{"formula": "Ti6CoPt", "sg": "I4/mmm", "xc": "DFT-PBEsol", "remark": "without LO-TO splitting", "top optical phonon [cm-1]": 284}
{"formula": "Sc2PdZn", "sg": "Fm-3m", "xc": "DFT (LDA)", "remark": "doubtful: differences from other cells or methods may come from unequal k-meshes, smearings or other settings; without LO-TO splitting", "top optical phonon [cm-1]": 242}
{"formula": "CsRb3Na2Li2Te4", "sg": "Fmm2", "xc": "PET-OMat-S (machine-learned potential)", "remark": "without LO-TO splitting", "top optical phonon [cm-1]": 247}
{"formula": "ScHfRuIn", "sg": "P4mm", "xc": "PET-MAD-S 1.6 (machine-learned potential)", "remark": "doubtful: it relaxed to a cell whose proportions differ from the given one's by over 8%; without LO-TO splitting", "top optical phonon [cm-1]": 251}
{"formula": "CdLi4As2", "sg": "R-3m", "xc": "PET-OMAD-S (machine-learned potential)", "remark": "without LO-TO splitting", "top optical phonon [cm-1]": 400}
{"formula": "GdZn2Ge2", "sg": "I4/mmm", "xc": "PET-OMat-S (machine-learned potential)", "remark": "without LO-TO splitting", "top optical phonon [cm-1]": 225}
{"formula": "Ti4PdCu", "sg": "I422", "xc": "PET-OMat-S (machine-learned potential)", "remark": "without LO-TO splitting", "top optical phonon [cm-1]": 311}
{"formula": "SrGa2", "sg": "P6/mmm", "case": "uniaxial strain ∥ [1-100]: +1.5%", "xc": "DFT-r2SCAN", "remark": "without LO-TO splitting", "top optical phonon [cm-1]": 217}
{"formula": "BAl3P2As2", "sg": "Cmm2", "xc": "DFT-PBEsol", "remark": "without LO-TO splitting", "top optical phonon [cm-1]": 566}
{"formula": "VSi4C5", "sg": "R3m", "xc": "MACE-MPA-0 (machine-learned potential)", "remark": "without LO-TO splitting", "top optical phonon [cm-1]": 839}
{"formula": "InGe", "sg": "F-43m", "xc": "DFT-PBEsol", "remark": "without LO-TO splitting", "top optical phonon [cm-1]": 171}
{"formula": "Ag4NiIn3", "sg": "P2/m", "xc": "PET-OMat-S (machine-learned potential)", "remark": "without LO-TO splitting", "top optical phonon [cm-1]": 183}